formula; symmetry; system; functional; formation energy [eV/atom]; measured
triclinic Li3Bi5(PO4)6; P1; -; HSE06; -2.06; -
TlIn5Se7; P21/m; -; r²SCAN+rVV10; -0.68; -
Nb2Mn3Al; P63/mmc; -; r²SCAN; -0.19; -
rhombohedral LaGaSe2; R-3m; -; r²SCAN+rVV10; -1.43; -
triclinic Sc15W16MoN48; P1; -; r²SCAN; -1.05; -
Hf4ZrN5; I4/m; -; r²SCAN; -1.90; -
rock-salt tantalum monocarbide; -; non-spin-polarized; r²SCAN; -0.68; TaC (Fm-3m): formation enthalpy = -146.4 kJ/mol (single crystal, 298 K)
trigonal PbTe2; P-3m1; -; r²SCAN+rVV10; -0.11; -
orthorhombic Ba3SnO5; Amm2; -; r²SCAN; -2.64; -
L-antimony(III) oxyfluoride; Pnma; -; HSE06+D3; -1.79; -
tetragonal V6RuGa; P4/mmm; -; r²SCAN; -0.23; -
cubic CeRu4Sb12; Im-3; -; PBEsol; -0.34; -
rhombohedral Ca3SnTe4; R-3m; -; r²SCAN; -1.49; -
PrBi2AuO4; P4/mmm; -; r²SCAN+rVV10; -1.81; -
tetragonal yttrium disilicide (YSi2); I4/mmm; -; r²SCAN; -0.28; -
triclinic Bi16Sn15WO56; P-1; -; r²SCAN; -1.62; -
orthorhombic Dy3Sb2Se; Immm; -; r²SCAN+rVV10; -1.63; -
trigonal Cd(OCN)2; P-3m1; -; r²SCAN+rVV10; -0.58; -
orthorhombic K5ScO4; Pmmn; -; r²SCAN; -1.93; -
hexagonal zirconium mononitride (ZrN); P63/mmc; -; r²SCAN; -1.95; ZrN (Fm-3m): formation enthalpy = -365.3 kJ/mol (298.15 K)
hexagonal BaSrCo2O6; P-6m2; -; r²SCAN; -2.03; -
cubic perovskite SRO; -; -; r²SCAN; -2.02; -
C6O3N6; P21; -; r²SCAN+rVV10; 0.30; -
Mn5Si3-type Zr5Si3; P63/mcm; -; PBEsol; -0.89; formation enthalpy = -138 kcal/mol, or -0.748 eV/atom (298 K)
hexagonal Mg5Pd; P-62m; -; r²SCAN; -0.23; -
orthorhombic Ta6W5Ir; Immm; -; r²SCAN; -0.24; -
orthorhombic TcCd11As24; C222; -; r²SCAN+rVV10; -0.06; -
rhombohedral Ti3N; R-3c; -; r²SCAN+rVV10; -1.10; -
triclinic Co8RuGe8Te7; P1; -; r²SCAN; 0.01; -
hexagonal V5Ge3; P63/mcm; -; r²SCAN+rVV10; -0.40; V5Ge3 (tetragonal, I4/mcm): formation enthalpy = -331.8 kJ/mol (298 K)
orthorhombic ThNi3B; Imma; -; r²SCAN+rVV10; -0.49; -
orthorhombic LiTl2NbS4; Fddd; -; r²SCAN+rVV10; -0.92; -